Calculated properties

## Cu2MgTi [Fm-3m]
HSE results
theoretical bandgap energy: 0.00 eV